Simulation summary

Ga2SnI6 (space group R3, No. 146) was studied in HSE06+D3, where its lattice constant a equals 7.468 Å, its lattice constant c equals 23.95 Å, its density equals 4.390 g/cm³ and its mean distance to the nearest neighbour equals 2.634 Å.